First-principles data

r2SCAN+rVV10 gives Te<sub>2</sub>O<sub>3</sub>F<sub>3</sub> [R-3] a conduction-band effective mass of 1.70 m_e. DFT-r2SCAN predicts that the vanadium palladium telluride V<sub>2</sub>Pd<sub>9</sub>Te [P4/mmm] has an EFG V<sub>zz</sub> (V) of -2.84 ×10²¹ V/m², an EFG asymmetry (V) of 0.00, an abs(C<sub>Q</sub>) for V of 3.58 MHz, a highest-frequency V NQR line of 0.766 MHz, an EFG V<sub>zz</sub> (Te) of 4.53 ×10²¹ V/m² and an EFG asymmetry (Te) of 0.00. DFT-r2SCAN gives Y<sub>2</sub>RhAu intermetallic [Amm2] a shear modulus of 30.5 GPa, a Young's modulus E of 82.8 GPa, a Poisson's ratio ν of 0.36, a theoretical density of 8.85 g/cm3, a bulk modulus of 94.5 GPa and an A^U of 0.82. DFT-r2SCAN gives V<sub>4</sub>SnGeC<sub>2</sub> [P-6m2] a ρλ figure of merit along the worst transport axis of 31.9 ×10⁻¹⁶ Ω m² and a spin polarisation of the current of -1 %. DFT-HSE06 gives K<sub>2</sub>NbOF<sub>5</sub> [I4] a theoretical smallest direct gap of 6.64 eV and a theoretical energy gap including spin-orbit interaction of 6.62 eV. DFT-r2SCAN predicts that LaMg2AuGe [I4mm] (remark: metallic, and in good metals electrons carry most of the heat) has a B/G ratio of 1.70, a longitudinal wave velocity of 4.34 km/s, a shear-wave speed c<sub>s</sub> of 2.49 km/s, a v<sub>m</sub> of 2.77 km/s, a T<sub>D</sub> of 291 K and a minimum phonon thermal conductivity of 0.65 W/m·K. r2SCAN+rVV10 gives C<sub>13</sub>H<sub>11</sub>Cl<sub>2</sub>NO<sub>2</sub>S [P-1] an electron mass 19° off the [10−1] direction of 1.7 m_e, an electron mass 9° off the [101] direction of 3.1 m_e and a m<sub>e</sub>* at 13° from b of 6.3 m_e. DFT-r2SCAN predicts that Sr2NiPd4Ga3 [P-4m2] has a ρλ figure of merit along the worst transport axis of 35.7 ×10⁻¹⁶ Ω m². DFT-r2SCAN predicts that La3Y2Ir2 [C2/m] has an average atomic basin volume of lanthanum from Bader analysis of 28.3 Å³, an average atomic basin volume of yttrium from Bader analysis of 23.3 Å³ and an average atomic basin volume of iridium from Bader analysis of 36.7 Å³. DFT-r2SCAN predicts that K$_{2}$O$_{4}$RbV [I$\bar{4}$2m, tetragonal] has an EFG V<sub>zz</sub> (Rb) of -6.56 ×10²¹ V/m², an EFG asymmetry (Rb) of 0.00, an abs(C<sub>Q</sub>) for Rb of 21.2 MHz, a highest-frequency Rb NQR line of 10.6 MHz, an EFG V<sub>zz</sub> (K) of 5.38 ×10²¹ V/m² and an EFG asymmetry (K) of 0.00. DFT-r2SCAN predicts that CoPt8 [I4/mmm] has an E<sub>f</sub> of -0.08 eV per atom. r2SCAN+U+rVV10 predicts that TlSn2VBr8 [P-1] has a saturation magnetization of 0.062 T. DFT-r2SCAN gives the tungsten manganese boride W<sub>2</sub>MnB<sub>2</sub> [P4/mbm] a log-log slope of magnetic moment versus volume of 1.72 and a bulk modulus of 311 GPa. DFT-r2SCAN gives beta-zinc diphosphide [P2<sub>1</sub>/c] a C44 of 34.0 GPa, a C55 of 54.0 GPa, a C66 of 57.8 GPa, a C15 of -5.7 GPa, a C25 of 7.2 GPa and a C35 of 1.7 GPa. r2SCAN+rVV10 shifted to the HSE06 gap predicts that calcium hydrosulfide [P-3m1] has a photon energy hν at the 1 per micron onset of direct absorption of 5.08 eV, a theoretical offset of the absorption onset above the band gap of 0.54 eV, a photon energy hν at the 10 per micron onset of direct absorption of 5.32 eV, a direct-transition absorption coefficient α(589 nm) of 0.00 per μm and a η<sub>max</sub> of an ideal 0.5 μm thick solar cell (direct transitions only) of 0.0 %. DFT-r2SCAN gives the titanium iron telluride Ti<sub>6</sub>FeTe<sub>2</sub> [P-62m] a magnetic moment of 0.03 μ_B/atom.